## Mg₃Cd₂ZnS₆ in P4̄m2
DFT (LDA) results
remark: doubtful: it includes the strain energy of another functional's geometry
ΔH_f: -1.11 eV/atom

## IrNi3Ge2 in P3m1
DFT (LDA) results
remark: doubtful: it includes the strain energy of another functional's geometry
ΔH_f: -0.25 eV/atom

## CrFe₂Ru in I4̄m2
RPA@PBEsol results
remark: doubtful: it includes the strain energy of another functional's geometry
ΔH_f: 0.13 eV/atom

## C₁₂H₂₄N₂Te₂ in P1̄
rVV10 results
ΔH_f: -0.13 eV/atom

## TaCu₃ in P6̄m2
TM results
ΔH_f: 0.22 eV/atom

## MgHf3N in Pm-3m
DFT-HSE06 results
remark: doubtful: it includes the strain energy of another functional's geometry
ΔH_f: -0.69 eV/atom

## CdIn3Ir4Rh4Al4 in P-43m
DFT-HSE06 results
remark: doubtful: it includes the strain energy of another functional's geometry
ΔH_f: -0.73 eV/atom

## Y₂Mn₃NiSi₄ in P4̄m2
DFT (LDA) results
remark: doubtful: it includes the strain energy of another functional's geometry
ΔH_f: -0.70 eV/atom

## Sc₂NiInO₆ in R3
DFT-r2SCAN results
ΔH_f: -2.57 eV/atom

## Hf₂Nb₂CN in P3m1
DFT-PBEsol results
ΔH_f: -0.90 eV/atom

## Cs₅AuO₂Se in P4/mmm
DFT-HSE06 results
ΔH_f: -1.05 eV/atom

## PbTeO3 in P21/c
DFT-PBEsol results
ΔH_f: -1.19 eV/atom

## scheelite HfGeO₄
DFT-PBEsol results
ΔH_f: -2.75 eV/atom

## In2TeSe in Ima2
vdW-DF-cx results
remark: doubtful: it includes the strain energy of another functional's geometry
ΔH_f: -0.38 eV/atom

## FrRbK₂Cl₄ in P2/m
DFT-HSE06 results
ΔH_f: -2.02 eV/atom

## Ga₇AlAs₂Sb₆ in R3m
MS0 results
remark: doubtful: it includes the strain energy of another functional's geometry
ΔH_f: -0.19 eV/atom